DFT results

## YTeCl (space group P4/nmm)
r2SCAN+rVV10 results
formation energy per atom: -2.11 eV per atom

## Cs2GeP2 (space group Ibam)
DFT (PBE) results
formation energy per atom: -0.41 eV per atom

## ZrTaN2 (space group P63/mmc)
DFT (r2SCAN) results
formation energy per atom: -1.51 eV per atom

## BiBO3 (space group R3m)
HSE06+D3 results
formation energy per atom: -1.86 eV per atom

## Sn2Mo3O8 (space group R3m)
r2SCAN+rVV10 results
formation energy per atom: -1.91 eV per atom

## Rb2AuScCl6 (space group Fm-3m)
r2SCAN+rVV10 results
formation energy per atom: -1.95 eV per atom

## Ba2Cu3O4Br2 (space group I4/mmm)
DFT (PBE) results
formation energy per atom: -1.44 eV per atom

## Ba9Sr11O20 (space group R-3m)
DFT (r2SCAN) results
formation energy per atom: -2.86 eV per atom

## RhIrSb2 (space group P21/m), no spin
DFT (r2SCAN) results
formation energy per atom: -0.36 eV per atom

## SrCrHO2 (space group P4/mmm)
DFT (r2SCAN) results
formation energy per atom: -2.14 eV per atom

## Sc2Al3C3N (space group P63/mmc)
DFT (PBE) results
formation energy per atom: -0.60 eV per atom

## trinickel disulfide (space group P2_13)
DFT (r2SCAN) results
formation energy per atom: -0.30 eV per atom
observed: Ni3S2 (heazlewoodite, R32): formation enthalpy = -48.5 kcal/mol

## Sc4CuTe2 (space group I4/mcm)
DFT (PBE) results
formation energy per atom: -0.68 eV per atom

## Ra2LaTaO6 (space group P-3m1)
r2SCANh results
formation energy per atom: -3.09 eV per atom

## MgSi(OH)6 (space group R3)
r2SCAN+D3 results
formation energy per atom: -1.76 eV per atom

## titanium dichloride (space group P-3m1)
hybrid DFT (HSE06) results
formation energy per atom: -1.83 eV per atom
observed: TiCl2 (CdI2 type, P-3m1): formation enthalpy = -515 kJ/mol

## Rb2ZrBr6 (space group Fm-3m)
DFT (r2SCAN) results
formation energy per atom: -1.87 eV per atom

## layered perovskite KLaTiO4
DFT (r2SCAN) results
formation energy per atom: -3.27 eV per atom

## lanthanum nickel carbide (space group Cmcm)
DFT (r2SCAN) results
formation energy per atom: -0.34 eV per atom

## Ta4CoNi (space group I422)
DFT (r2SCAN) results
formation energy per atom: -0.22 eV per atom

## CsFeO2 (space group P4_12_12)
PBE+U results
formation energy per atom: -1.75 eV per atom

## LaCdAlS4 (space group I-4)
HSEsol results
formation energy per atom: -1.48 eV per atom

## YCuTe2 (space group P6_3mc)
DFT (r2SCAN) results
formation energy per atom: -1.06 eV per atom

## zinc thioaluminate (space group R-3m)
r2SCANh results
formation energy per atom: -1.13 eV per atom